Calculations on the point defect B(N) in BN [F-43m] (charge +3, spin 1/2, about C1 symmetry, nucleus: B with 3 N at 1.52 to 1.57 Å and 1 B at 1.74 Å, 1.74 Å from the atom with the most spin) with HSE06 hybrid DFT (remark: this charge is never the stable one; in a test radical the isotropic part was over 25% off the all-electron value) yield a principal ¹¹B hyperfine value (smallest in size) of 25.8 MHz, a principal ¹¹B hyperfine value (middle in size) of 27.9 MHz, a principal ¹¹B hyperfine value (largest in size) of 80.9 MHz and a core-polarization part of the isotropic ¹¹B hyperfine coupling of -21.8 MHz.
Calculations on B on C's site next to S on C's site in 4H-SiC [P63mc] (4H polytype, charge 0, spin 1/2, on the hexagonal site of C and the quasi-cubic site of C, about C1 symmetry, nucleus: B with 4 Si at 1.87 to 1.92 Å, part of the defect, 4.82 Å from the atom with the most spin) with HSE06 hybrid DFT (remark: probably depends on the cell's size; in a test radical the isotropic part was over 25% off the all-electron value) yield a principal ¹¹B hyperfine value (smallest in size) of 0.00 MHz, a principal ¹¹B hyperfine value (middle in size) of -0.08 MHz, a principal ¹¹B hyperfine value (largest in size) of 0.23 MHz and a core-polarization part of the isotropic ¹¹B hyperfine coupling of 0.03 MHz.